When ZrAg$_5$ intermetallic (#123) is calculated with DFT-PBEsol, the near-Fermi-level density of states (DOS, window half-width ≈ 0.2 eV) is 0.458 states/eV per atom. When Ru$_3$PtNiAl$_5$ intermetallic (#99) is calculated with HSEsol+SOC, the near-Fermi-level density of states (DOS, window half-width ≈ 0.2 eV) is 0.232 states/eV per atom. When Au2CdGeSe2Te2 (Fmm2) (on the lattice of Ag2CdGeSe2Te2) is calculated with OFR2, the near-Fermi-level density of states (DOS, window half-width ≈ 0.2 eV) is 0.119 states/eV per atom. When NbPtCu$_4$ intermetallic (#216) is calculated with DFT (LDA), the near-Fermi-level density of states (DOS, window half-width ≈ 0.2 eV) is 0.596 states/eV per atom. When cubic SrNbSe3 (Pm-3m) is calculated with DFT-r2SCAN, the near-Fermi-level density of states (DOS, window half-width ≈ 0.2 eV) is 0.336 states/eV per atom. We ran DFT-PBEsol on CoGaAl intermetallic (#131) (under uniaxial strain of +2% in the [001] direction) and found that its near-Fermi-level density of states (DOS, window half-width ≈ 0.2 eV) is 0.523 states/eV per atom, its strain energy is 5.029 meV per atom and its longitudinal stress in uniaxial tension (+) or compression (−) is 5.431 GPa. When Y3SiN (Cmcm) is calculated with DFT-PBEsol, the near-Fermi-level density of states (DOS, window half-width ≈ 0.2 eV) is 0.909 states/eV per atom. We ran DFT-PBEsol on perovskite Ti$_3$AlC and found that its near-Fermi-level density of states (DOS, window half-width ≈ 0.2 eV) is 0.584 states/eV per atom.